First-principles data

DFT (r2SCAN) gives Sc6Ag5Sn (space group Immm) a 5p orbital population per Sn atom (occupied states) of 3.5 and a mean energy of the filled tin 5p states measured from the Fermi level of -2.76 eV. DFT (r2SCAN) predicts that Sn2GaMg (space group #123) has a 4s orbital population per Ga atom (occupied states) of 1.5, a mean energy of the filled gallium 4s states measured from the Fermi level of -5.22 eV, a 4p orbital population per Ga atom (occupied states) of 2.0, a mean energy of the filled gallium 4p states measured from the Fermi level of -3.95 eV, a 5s orbital population per Sn atom (occupied states) of 1.6 and a mean energy of the filled tin 5s states measured from the Fermi level of -6.80 eV. DFT (r2SCAN) gives ordered Sc3PTe0.5Se1.5 (space group #12) a 3d orbital population per Sc atom (occupied states) of 1.9, a mean energy of the filled scandium 3d states measured from the Fermi level of -3.19 eV, a 3p orbital population per P atom (occupied states) of 4.1, a mean energy of the filled phosphorus 3p states measured from the Fermi level of -3.71 eV, a 5s orbital population per Te atom (occupied states) of 1.7 and a mean energy of the filled tellurium 5s states measured from the Fermi level of -12.85 eV. r2SCAN+rVV10 gives C12H15F3N4O2Sn (space group #2) a 2p orbital population per F atom (occupied states) of 5.6 and a mean energy of the filled fluorine 2p states measured from the valence band edge of -3.00 eV.